Computed values

- the gas-phase reaction SnH2(OMe2) → SnH2 + Me2O: ωB97M-V//PBE0-D3(BJ) (remark: not checked against measurements) bond strength as the dissociation enthalpy at T = 298 K 64.6 kJ mol⁻¹, Gibbs free energy change of the reaction at 298 K and 1 bar 26 kJ mol⁻¹, Gibbs free energy change of the reaction at 500 K and 1 bar -1 kJ mol⁻¹, Gibbs free energy change of the reaction at 700 K and 1 bar -27 kJ mol⁻¹
- the gas-phase dissociation Si(tBu)F3 → Si(tBu)F2 + F: ωB97M-V//ωB97X-D3(BJ) (remark: not checked against measurements) dissociation energy at 0 K 7.02 eV
- the intermediate in the aqueous cleavage of the Si-Cl bond of Si(OSiH3)3-Cl (a cluster model of SiO2 with leftover Cl) by HF2⁻, 3 further explicit waters, etchant at 1 mol/L, associative path; at this point: adduct: B3LYP-D4/C-PCM r(Si–Cl_leaving) 2.391 Å, Si-F bond length (entering group) 1.735 Å, bond angle between the newly attached and departing groups 179 °
- zinc-blende ZnS (F-43m, no. 216), arsenic on the sulfur site (As_S), with the pure elements as reservoirs: hybrid DFT (HSE06) (remark: not checked against measurements) defect formation energy at mid-gap 2.45 eV, defect charge state q (EF at midgap) -1 e, formation energy at the VBM for charge state +2 2.49 eV, formation energy at the VBM for charge state +1 2.56 eV, formation energy at the VBM for charge state 0 3.04 eV, formation energy at the VBM for charge state -1 4.14 eV
- TiCl4 adsorbed on Ge(111), with one Cl on each top Ge atom, coverage 0.80 per nm², intact: r2SCAN+rVV10 min. nonbonded d(Cl···Cl), adsorbate-surface 3.67 Å, largest change in d(Ti–Cl) from the free to the adsorbed molecule 0.002 Å
- CaF2-type NiSi2: RPBE + Boltzmann transport (remark: the same calculation in r2SCAN missed its lab check) phonon-limited electrical resistivity at 295 K 11.5 micro-ohm cm, phonon-limited electrical resistivity at 373 K 15.0 micro-ohm cm, phonon-limited electrical resistivity at 673 K 28.0 micro-ohm cm
- a-InGaZnO4 (low density, 4.75 g/cc), O atom (bonded to 2 Ga and 1 Zn at 1.81 to 1.98 Å), defect-free, quenched sample 4: HSE06 on r2SCAN geometries (remark: such values missed their lab check; a learned potential made the glass) oxygen-17 quadrupolar coupling C_Q 4.44 MHz
- Sc/Ta co-doped tetragonal ZrO2 (P42/nmc) with 6.25% Sc and 6.25% Ta on the cation sites, stress-free, one quasi-random Zr28Sc2Ta2O64 cell: r2SCAN+rVV10 crystal density 6.254 g/cm3, effective phonon frequency of the polar modes 200 cm⁻¹